First-principles data

When monoclinic Cl6K2NaU (P2_1/c) is calculated with r2SCAN+U, the formation energy from the elements is -2.23 eV/atom. We ran r²SCAN on KNaAgPS4 (I-4) and found that its formation energy from the elements is -0.85 eV/atom. When rhombohedral Nb2W5 (R-3m) is calculated with r²SCAN, the formation energy from the elements is -0.05 eV/atom. We ran r2SCAN+rVV10 on monoclinic C5H9NO3 (P2_1/c) and found that its formation energy from the elements is -0.47 eV/atom.